r2SCAN+rVV10 predicts that a free-standing rutile (P42/mnm) SnO2(110) slab with 6 cation layers (2×1 cell, bare, doped with 2 N for O and 1 O vacancy per 43 Å² cell, dopants in the middle layers) (remark: not checked against measurements) has a mean cation CN of N of 3, an average bond length around nitrogen of 1.975 Å, an average Bader effective charge of N of -1.55 e, a closest N···N contact distance of 3.90 Å, a shortest N–vacancy distance d(N–V_O) of 2.31 Å and an average change in host bond vectors far from the dopant sites of 0.02 Å.